Crystal, Symmetry, Case, Method, Largest spin moment on one atom [μB]
HfVO4, C2/m, "(100) surface, 12.1 Å film", DFT (PBEsol), 0.747